Simulation summary

Formula	Symmetry	Method	ΔEf [eV per atom]
Ta3HfV2C6	P4mm	OFR2	-0.69
ZrV3Co2	Fmm2	MACE-MPA-0 (machine-learned potential)	-0.05
ordered Mg0.4Hg0.6S	R-3m	DFT (r2SCAN)	-0.69
Ti4SnC2Se	P-6m2	optB86b-vdW	-0.99